Computed values

r²SCAN+rVV10 predicts that triclinic C<sub>12</sub>H<sub>20</sub>CoN<sub>10</sub>O<sub>6</sub> (P-1, triclinic) has a formation energy of -0.3 eV atom⁻¹.